DFT results

Crystal  Symmetry  Case  Method  Result
Ga4ScAlN6  Cm  -1.2% uniaxial strain along [001]  r²SCAN+D3(BJ)-ATM  atomic volume 11.6 A^3/atom
ordered ZrS0.75Se1.25  P3m1, #156  constrained to the Pt4S3Se5 lattice  HSE03  calculated band gap E_g 0.00 eV